DFT results

With HSE06 on r2SCAN geometries, we obtain for an In atom (bonded to 4 O at 2.04 to 2.28 Å) in a-InGaZnO$_{4}$ at a low density of 5.24 g/cm³ (defect-free, quenched sample 2) (remark: such values missed their lab check, which had only other elements; a learned potential made the glass) a quadrupole coupling C_Q of ¹¹⁵In of -457 MHz.